Formula & Symmetry & Method & Remark & Result \\
\hline
tetragonal NbAs(001)/stannite Cu2CdGeTe4(001) contact & - & r2SCAN+rVV10 with HSE06 band edges & this method failed a lab check: a barrier's change between two metals on one substrate & electron barrier 0.247 eV; hole barrier 0.278 eV \\
Fm-3m Al(100) on R-3m B6O(10-11) & - & r2SCAN+rVV10 & this method failed a lab check: work of separation & work of separation 3.12 J/m² \\
β-Al0.5Ga1.5O3/β-AlGaO3 heterostructure, strained to β-Ga2O3 (−201) & - & a dielectric-dependent hybrid + SOC & this method failed a lab check: barrier for holes & hole barrier from the first layer into the second 0.153 eV \\
I41/a SrZnF4(112) on Pnma YF3(101) & - & r2SCAN+rVV10 with HSE06 band edges & - & valence offset (film less substrate) 0.466 eV; conduction offset (film less substrate) -2.19 eV \\
β-AlIn0.5Ga0.5O3/β-Al0.75Ga1.25O3 heterostructure, strained to β-Al0.5Ga1.5O3 (010) & - & a dielectric-dependent hybrid + SOC & - & electron barrier from the first layer into the second 0.838 eV; computed first layer's gap 5.17 eV; computed second layer's gap 5.91 eV \\
phase III KNO3(11-20)/tetragonal CuInS2(101) interface & - & r2SCAN+rVV10 & - & work of separation 0.370 J/m²; shortest distance across 2.28 Å; interface dipole -1.66 eV \\
Pm-3m PdCu3(100) on Pm-3m BaSnO3(100) & - & r2SCAN+rVV10 with HSE06 band edges & this method failed a lab check: a barrier's change between two metals on one substrate & electron barrier -0.286 eV; hole barrier 2.87 eV \\
TiAl(101) on a LiYF4(112) substrate & - & r2SCAN+rVV10 & this method failed a lab check: a work of adhesion's change between two substrates & work of separation 0.740 J/m²; work of adhesion (at most twice the metal's surface energy) 0.743 J/m²; contact angle 130 degrees \\
rhombohedral GeSb2Te4(0001)/ilmenite-type CaSnO3(0001) interface & - & r2SCAN+rVV10 & - & work of separation 0.344 J/m²; shortest distance across 3.32 Å; interface dipole 1.11 eV \\
rock-salt PaAs(100)/trigonal CaZn2As2(10-11) interface & - & r2SCAN+rVV10 & - & shortest distance across 2.51 Å; interface dipole -0.0638 eV \\
D88 Ti5Si3(10-10)/cubic Sc4C3(110) contact & - & r2SCAN+rVV10 with HSE06 band edges & this method failed a lab check: a barrier's change between two metals on one substrate & electron barrier 0.422 eV; hole barrier 0.547 eV \\
tetragonal TmOI(001)/cubic Ge(100) heterostructure & - & r2SCAN+rVV10 with HSE06 band edges & 4f levels left out & valence offset (film less substrate) -2.17 eV; conduction offset (film less substrate) 1.17 eV \\
P-6m2 NbN(10-10) on R3c LiNbO3(11-20) & - & r2SCAN+rVV10 & this method failed a lab check: work of separation & work of separation 1.72 J/m² \\
amorphous Sc2Si2O7/4H-SiC stack & - & r2SCAN with hybrid band edges & a learned potential made the glass & hole barrier 2.85 eV \\
hexagonal C(0001)/tetragonal ZrSiS(001) interface & - & r2SCAN+rVV10 & - & work of separation 0.341 J/m²; shortest distance across 3.50 Å; contact potential -0.530 eV \\
hexagonal MnAs(10-10)/B2 HoRh(110) interface & - & r2SCAN+rVV10 & - & work of separation 2.34 J/m²; shortest distance across 2.51 Å; contact potential 1.15 eV \\
Fd-3m Ge(110) on I41/amd Mg2NF(001), fit 3 & - & r2SCAN+rVV10 with HSE06 band edges & - & valence offset (film less substrate) 2.05 eV; conduction offset (film less substrate) -0.953 eV \\
In0.25Al0.125Ga0.625N/GaN on GaN(0001) & - & HSE06 + SOC & - & computed first layer's gap 2.45 eV \\
amorphous Al0.6Si0.4N1.13/4H-SiC stack & - & r2SCAN meta-GGA & a learned potential made the glass & insulator density 2.85 g/cm³; insulator's optical permittivity 4.01 \\
orthorhombic ThS2(100)/cubic BaSnO3(100) interface & - & r2SCAN+rVV10 & - & work of separation 0.462 J/m²; shortest distance across 2.69 Å; interface dipole -0.163 eV \\
fcc Cu(100)/scheelite-type ZrGeO4(001) interface & - & r2SCAN+rVV10 & - & shortest distance across 2.04 Å; interface dipole 0.540 eV \\
monoclinic Nb2Se3(10-1)/fcc Cu(100) interface, fit 2 & - & r2SCAN+rVV10 & - & work of separation 1.33 J/m²; shortest distance across 2.36 Å; contact potential 0.248 eV \\
orthorhombic MgBa2AsP & #36 & r2SCAN meta-GGA & - & volume 32 Å³/atom \\
hexagonal Hf(10-10)/β-Ba2TiO4(001) contact, fit 2 & - & r2SCAN+rVV10 with HSE06 band edges & this method failed a lab check: a barrier's change between two metals on one substrate & electron barrier 2.07 eV; hole barrier 3.70 eV \\
orthorhombic BaSiO3(001)/trigonal CaMg2Bi2(10-11) interface & - & r2SCAN+rVV10 & - & work of separation 0.777 J/m²; shortest distance across 1.94 Å; interface dipole -2.11 eV \\
hexagonal NiSb(10-11)/hexagonal Sr(0001) interface & - & r2SCAN+rVV10 & - & work of separation 2.14 J/m²; shortest distance across 2.77 Å; contact potential 1.63 eV \\
orthorhombic CaAg(010)/monoclinic MgV2O6(001) interface & - & r2SCAN+rVV10 & - & shortest distance across 2.25 Å; interface dipole -1.77 eV \\
SnSe2 on WSeS & - & HSE06 with r2SCAN's spin-orbit shift & - & computed lower sheet's gap 1.90 eV; computed upper sheet's gap 1.45 eV \\
Zr2Se & P63/mmc & r2SCAN meta-GGA & - & computed band gap 0.0 eV \\
rhombohedral MgTiO3(10-14)/zinc-blende ZnTe(110) interface & - & r2SCAN+rVV10 & - & work of separation 0.481 J/m²; shortest distance across 1.99 Å; interface dipole -0.627 eV \\
half-Heusler YPtSb(110)/orthorhombic La2TiO5(001) heterostructure, fit 2 & - & r2SCAN+rVV10 with HSE06 band edges & - & valence offset (film less substrate) 3.71 eV; conduction offset (film less substrate) -0.743 eV \\
orthorhombic ScAlN2(010) [wurtzite (10-10)]/cuprite Cu2O(110) interface & - & r2SCAN+rVV10 & - & work of separation 2.20 J/m²; shortest distance across 1.78 Å; interface dipole -1.07 eV \\